{"formula": "gas-phase reaction [La(SiH3)3]2 → 2 La(SiH3)3", "xc": "CCSD(T)//PBE0-D3(BJ)", "remark": "not checked against measurements; a species has a lower, rearranged form", "298 K dissociation enthalpy [kJ mol⁻¹]": 341.5}
{"formula": "amorphous InZnO_x (In/Zn = 1/2)", "case": "H atom (neighbours Zn at 1.78 Å (which has 3 O), In at 1.93 Å (4 O), In at 2.17 Å (5 O); nearest O at 2.75 and 2.77 Å) at an O vacancy holding two H (charge 0; as two H on metals; the missing O was bonded to 2 In and 2 Zn; nearest metals Zn at 1.9 Å, In at 2.1 Å, In at 2.2 Å, Zn at 3.0 Å and Zn at 3.3 Å)", "xc": "HSE06 on r²SCAN geometries", "remark": "such values missed their lab check, which had only other elements; a learned potential made the glass", "²H quadrupolar coupling constant (C_Q) [MHz]": 0.043, "ηQ": 0.86}
{"formula": "gas-phase dissociation Ru(NMe2)3⁻ → Ru(NMe2)2⁻ + NMe2", "xc": "ωB97M-V//ωB97X-D3(BJ)", "remark": "not checked against measurements; a ground state's spin is unsure", "ΔE of dissociation at 0 K [eV]": 2.59}
{"formula": "amorphous In-Ga-Zn-O (In:Ga:Zn = 1:3:2)", "case": "O atom (bonded to 2 Ga and 1 Zn; 3.62 Å from the defect) (the higher in coupling of 2 such) at interstitial H (charge -1; as a hydroxyl; nearest metals Ga at 2.4 Å, Zn at 2.6 Å, In at 2.9 Å, Zn at 3.0 Å and Zn at 3.0 Å)", "xc": "r2SCAN", "remark": "such values missed their lab check; a learned potential made the glass; metals trap two of the electrons, and in HSE06 such forms are almost never as stable as charge +1; includes a lasting rearrangement of the glass", "¹⁷O quadrupole coupling C_Q (eQV_zz/h) [MHz]": 5.87, "ηQ": 0.37}
{"formula": "wurtzite BeO", "case": "lithium interstitial (Li_i), defect charge +1, conc. 1E20 cm-3, temp. 300 K, relaxation-time approx., w/o free-carrier scattering", "xc": "PBEsol (partly with r²SCAN force constants) + T-matrix and Boltzmann transport", "remark": "the same calculation in r2SCAN missed its lab check on dopants that give free carriers; the defect's scattering is probably a little low", "phonon frequency at 50% thermal conductivity accumulation [THz]": 7.7, "mean free path below which phonons carry 50% of the heat [nm]": 91}
{"formula": "the gas-phase reaction Bi(nPr)Cl2 → BiCl2 + nPr", "xc": "a collision-limit estimate on CCSD(T)//PBE0-D3(BJ)", "remark": "not checked against measurements", "upper limit of log10 k∞ (k∞ in s⁻¹) at 200 °C": -3.4, "upper limit of log10 k∞ (k∞ in s⁻¹) at 300 °C": 0.6, "upper limit of log10 k∞ (k∞ in s⁻¹) at 400 °C": 3.4}
{"formula": "the reaction BH2OC(CF3)(CHC(CF3)(O))* → hfac* + BH2* on Ir(211)", "case": "hfac: hexafluoroacetylacetonate", "xc": "harmonic transition-state theory on optB88-vdW//rev-vdW-DF2", "remark": "the same calculation in rev-vdW-DF2 missed its lab check on barriers; a lower path, on which other bonds change too, may exist; the barrier may be far too high, as the path may not begin at the reactant's lowest pose; further bonds break past the saddle", "log10 of the reverse reaction rate per site in s⁻¹ at unit coverages and 300 °C": 4.4, "reactive sticking coefficient at 300 °C (log10)": 0.0}
{"formula": "gas-phase reaction ZrCl3(NH2) → ZrCl2(NH2) + Cl", "xc": "a collision-limit estimate on ωB97M(2)//PBE0-D3(BJ)", "remark": "not checked against measurements", "upper limit of log10 k∞ (k∞ in s⁻¹) at 200 °C": -36.7, "upper limit of log10 k∞ (k∞ in s⁻¹) at 300 °C": -27.5, "upper limit of log10 k∞ (k∞ in s⁻¹) at 400 °C": -21.0}
{"formula": "amorphous In-Ga-Zn-O (In:Ga:Zn = 4:2:3)", "case": "O atom (neighbours Zn at 1.89 Å (which has 4 O), In at 2.04 Å (5 O), In at 2.05 Å (5 O)), quenched structure 3, no defects, broadening of 1 eV, energy axis shifted so the ZnO peak matches experiment", "xc": "r²SCAN with half a core hole", "remark": "not checked against measurements; a learned potential made the glass", "O K-edge absorption cross section at the 1st of 6 peaks [Mb]": 0.78, "O K-edge absorption cross section at the 2nd of 6 peaks [Mb]": 0.88, "O K-edge absorption cross section at the 3rd of 6 peaks [Mb]": 0.90, "O K-edge XAS peak cross-section (peak 4 of 6) [Mb]": 0.87, "O K-edge XAS peak cross-section (peak 5 of 6) [Mb]": 0.44, "O K-edge XAS peak cross-section (peak 6 of 6) [Mb]": 0.40}
{"formula": "a-InGaZnO4", "case": "Zn atom (bonded to 4 O; 3.45 Å from the defect) at an O vacancy (charge +2; the missing O was bonded to 1 In, 1 Ga and 1 Zn; nearest metals Ga at 2.1 Å, Zn at 2.1 Å, In at 2.5 Å, Ga at 3.0 Å and Zn at 3.4 Å)", "xc": "HSE06 on r²SCAN geometries", "remark": "such values missed their lab check; a learned potential made the glass", "⁶⁷Zn quadrupole coupling constant (C_Q) [MHz]": -20.0}
{"formula": "w-Al0.67Sc0.33N(0001) capacitor (Al(111) electrodes, shorted, V = 0)", "case": "8 cation planes thick, ordered alloy with zigzag chains of the rarer cation, fcc Al strained to fit the film, abrupt single-domain model, with 1 N removed and 1 O added for each outermost cation at its top interface, at the bottom electrode", "xc": "PBEsol with a finer k-mesh on r²SCAN+rVV10 geometries", "remark": "the same calculation in r2SCAN+rVV10 missed its lab check; an electrode reconstructed; carriers spilled into the film in r2SCAN+rVV10, so barriers and fields reflect a pinned band edge, not the interface; includes any change in the interface's bonding", "ΔφBn on switching P from pointing toward the electrode to pointing away from it [eV]": -0.37}
{"formula": "Au_2 on the α-cristobalite SiO2(101) surface, surface F concentration 4.9 nm⁻²", "case": "energetically best arrangement flat on the substrate", "xc": "r²SCAN+rVV10", "r_min(Au-Au) within the cluster [Å]": 2.46, "shortest distance to a surface F atom [Å]": 2.45, "cluster charge by Bader (QTAIM) partitioning [e]": 0.03, "net Hirshfeld spin moment of the cluster [μB]": 0.0, "energy to detach the cluster from the support with its shape held frozen (positive if bound) [eV]": 0.61}
{"formula": "O2 adsorbate on an unpassivated Si0.5Ge0.5(100) substrate, p(2×2) buckled-dimer reconstruction", "case": "coverage 0.82 per nm², reacted: split into O (on Si) and O (on Ge and Si), 1 O-O bond opened", "xc": "ωB97M-V//r²SCAN+rVV10", "remark": "the same calculation in r2SCAN+rVV10 missed its lab check; one random arrangement of the alloy; other products may be lower", "reactive chemisorption energy, gas-phase reference (negative = exothermic) [eV]": -7.90}
{"formula": "isolated Rh adatom on Ru(10-10)", "xc": "PBEsol", "remark": "the same calculation in r2SCAN+rVV10 missed its lab check on metal adatoms", "adatom binding energy relative to the free atom (negative = bound) [eV]": -6.484}
{"formula": "gaseous Ir(C5Me5)(cod)", "case": "name: (1,5-cyclooctadiene)(pentamethylcyclopentadienyl)iridium", "xc": "ωB97X-D3(BJ)", "zero-point energy [eV]": 11.142}
{"formula": "gas-phase dissociation Mo(CO)2(PMe3)⁺ → Mo(CO)2⁺ + PMe3", "xc": "ωB97M-V//ωB97X-D3(BJ)", "remark": "not checked against measurements; far from the other functionals", "ΔE of dissociation at 0 K [eV]": 2.57}
{"formula": "one extra La atom in 7% F fluorosilicate glass (SiOF)", "case": "averaged over the lowest-energy site in each cell", "xc": "HSE06 on r²SCAN geometries", "remark": "not checked against measurements; the glass is a bond-switching model", "(+1/+3) transition level above the valence band [eV]": 3.22, "(0/+1) donor level above the valence band [eV]": 6.07}
{"formula": "Rh", "sg": "Fm-3m", "case": "jump of one solute Ir atom into a neighboring Rh vacancy, 2.69 Å jump with fractional vector 0, 0.5, 0.5", "xc": "LAK + a wind-force scattering model", "remark": "the same calculation in r2SCAN missed its lab check; the calculated sign isn't robust; its sign is often wrong in transition metals", "wind effective charge–resistivity product K for current along the hop direction (negative if the atom is pushed with the electrons) [μΩ-cm]": -12}
{"formula": "elementary step cyclo[C(CCH2)CHCH(O)CHCHCH]* + O* -> cyclo[C(CCH)CHCH(O)CHCHCH]* + OH* on the Mo(111) surface", "xc": "harmonic transition-state theory on r²SCAN+rVV10//rev-vdW-DF2", "remark": "the same calculation in rev-vdW-DF2 missed its lab check on barriers", "log10 k_fwd (s⁻¹ per site, unit coverages) at 200 °C": 4.8, "log10 k_fwd (s⁻¹ per site, unit coverages) at 300 °C": 6.3, "log10 k_fwd (s⁻¹ per site, unit coverages) at 400 °C": 7.3, "log10 of the reverse reaction rate per site in s⁻¹ at unit coverages and 300 °C": 7.2}
{"formula": "elementary step AlH(CH3)2* → AlH(CH3)* + CH3* on Al3Sc(111) with mixed Al/Sc termination", "xc": "RPBE//rev-vdW-DF2", "remark": "this method puts whole depositions too far uphill", "surface reaction energy ΔE, each adsorbate in its own cell [eV]": -0.15}
{"formula": "pristine Mo(110) compared with an amorphous Si3N4 surface carrying 4.3 NH2 and 4.3 NH groups per nm²", "case": "initial uptake of MoCl5 after the inhibitor 2,2,6,6-tetramethyl-3,5-heptanedione (enol) (100 Pa; a full layer wherever it stays), gas-phase precursor at a pressure of 10 Pa", "xc": "transition-state theory on rev-vdW-DF2//r²SCAN+rVV10 (no better than guessing on published processes)", "remark": "this method missed its lab check on sticking probabilities; first steps on ideal surfaces, not a film's selectivity; one patch of a glass that a learned potential made; the slab has a lower form; this approach missed its lab check on selectivity; uptake on Mo(110) may be too high; uptake on Si3N4 may be too high", "log10(R_Mo(110)/R_Si3N4) for uptake at 250 °C": 0.0, "log10(R_Mo(110)/R_Si3N4) for uptake at 400 °C": 0.5}
{"formula": "gas-phase reaction In(allyl) → In + allyl", "xc": "a collision-limit estimate on CCSD(T)//PBE0-D3(BJ)", "remark": "not checked against measurements; spin-orbit coupling is treated only roughly; the program warned about an electronic state", "upper limit of log10 k∞ (k∞ in s⁻¹) at 200 °C": -4.6, "upper limit of log10 k∞ (k∞ in s⁻¹) at 300 °C": -1.0, "upper limit of log10 k∞ (k∞ in s⁻¹) at 400 °C": 1.5}
{"formula": "MgO", "sg": "Fm-3m, #225", "case": "boron replacing magnesium (B_Mg), charge 0, spin 1/2, about C3v symmetry, nucleus: Mg with 6 O at 2.03 to 2.12 Å and 1 B at 2.53 Å, 2.53 Å from the atom with the most spin, mean of 3 alike", "xc": "DD-PBE0 on HSE06 geometries", "remark": "the isotropic part lacks core polarization", "isotropic hyperfine constant a(²⁵Mg) [MHz]": -3.06, "²⁵Mg axial hyperfine parameter b (A∥ = a + 2b) [MHz]": -0.15}
{"formula": "w-AlN", "case": "platinum replacing aluminum (Pt_Al), lowest formation energy configuration for each q", "xc": "DD-r²SCAN", "remark": "not checked against measurements", "algebraically smallest eigenvalue of Pij, the elastic dipole tensor, in the 0 charge state (positive if the crystal expands) [eV]": 9.8, "middle principal value of the elastic dipole tensor Pij at q = 0 (positive = expands the crystal) [eV]": 9.8, "largest principal value of the elastic dipole tensor in charge state 0 (positive for lattice expansion) [eV]": 12.0}
{"formula": "amorphous Si3N4 surface with 4.3 NH2 and 4.3 NH groups per nm²", "case": "O atom (bonded to Ru, and to Si of the surface) of intact adsorbed RuO4, adsorbate coverage of 0.86 per nm²", "xc": "r²SCAN ΔSCF on r²SCAN+rVV10 geometries", "remark": "not checked against measurements; one small patch, and a learned potential made the glass; the surface is metastable, as it has a lower form; a bond of the surface opens; less sure, as electrons probably drifted into a level that the hole pulls down", "O 1s binding energy minus that of O bonded to Ru in gaseous RuO4 [eV]": -4.71, "final-state component ΔE_final of the O 1s shift from O bonded to Ru in RuO4 gas [eV]": -1.25}
{"formula": "gaseous [AlI3]2", "case": "name: aluminium triiodide dimer", "xc": "PBE0-D3(BJ)//ωB97X-D3(BJ)", "remark": "not checked against measurements", "adiabatic ionization energy (rearranged cation) [eV]": 8.35, "VEA [eV]": 0.91, "adiabatic electron affinity (AEA) for forming the rearranged anion [eV]": 2.31, "VDE of the anion after isomerisation [eV]": 4.23}
{"formula": "polar orthorhombic (Pca21) HfO2 with Bi on 6.25% of the cation sites and compensating vacancies on 1.56% of the O sites", "case": "stress-free, one quasi-random Hf30Bi2O63 cell, single domain, axis 1 the long one and 3 along the polarization as counted from fluorite", "xc": "HSE06", "remark": "not checked against measurements", "elastic constant C11 [GPa]": 336, "elastic constant C22 [GPa]": 383, "elastic constant C33 [GPa]": 385, "elastic constant C23 [GPa]": 125, "elastic constant C13 [GPa]": 96, "elastic constant C12 [GPa]": 128}
{"formula": "amorphous In-Ga-Zn-O (In:Ga:Zn = 3:1:1)", "case": "In atom (bonded to 6 O; 3.36 Å from the defect) at interstitial H (charge -1; as H on metal; nearest metals In at 1.8 Å, In at 2.2 Å, Ga at 2.6 Å, In at 2.8 Å and In at 3.4 Å)", "xc": "r2SCAN", "remark": "such values missed their lab check, which had only other elements; a learned potential made the glass; usually not the lowest form at this charge; includes a lasting rearrangement of the glass", "QCC C_Q for In-115 [MHz]": 177, "ηQ": 0.48}
{"formula": "θ-CuAl2", "sg": "I4/mcm, #140", "case": "vanadium replacing aluminum", "xc": "r2SCAN", "remark": "not checked against measurements", "lowest principal elastic dipole moment (positive sign: defect expands the lattice) [eV]": -2.0, "intermediate principal elastic dipole component (sign convention: positive = expansive) [eV]": -0.6, "maximum eigenvalue of the elastic dipole tensor Pij (positive = expansive) [eV]": 0.0}
{"formula": "gaseous P(vinyl)", "case": "name: vinylphosphorus", "xc": "CCSD(T)//ωB97X-D3(BJ)", "remark": "not checked against measurements", "ionisation energy (vertical) [eV]": 9.68, "adiabatic ionization energy (rearranged cation) [eV]": 8.85, "adiabatic electron affinity (AEA) for forming the rearranged anion [eV]": 0.72, "VDE of the anion after isomerisation [eV]": 1.09}
{"formula": "c-In2O3", "case": "oxygen-oxygen pair (O_i–O_i), charge 0, C1 symmetry, local vibrational mode: the highest of 2, mainly a stretch of O-O", "xc": "r2SCAN", "remark": "its lab check passed, but had no case like this", "wave number within the harmonic approximation [cm-1]": 925, "harmonic vibrational wavenumber after ¹⁶O → ¹⁸O substitution of both defect O atoms [cm-1]": 900, "harmonic wavenumber ν̃ with oxygen-18 substituted for one oxygen-16 atom at a distance of 1.49 Å from the defect's oxygen [cm-1]": 898}
{"formula": "second transition state in the aqueous cleavage of the Si-Si bond of Si(SiH3)(SnH3)(OH)-SiH3 (a cluster model of SiGeSn) by HF", "case": "3 further explicit waters, etchant at 1 mol/L, associative path; at this point: Si-Si breaks and 2 H transfers", "xc": "ωB97M-V/SMD//B3LYP-D4", "remark": "a structure keeps a stray imaginary mode", "Si(central)–Si(leaving) Wiberg index": 0.09, "partial charge on the central Si from IAO population analysis [e]": 1.03, "leaving Si atom charge (IAO) [e]": -0.25}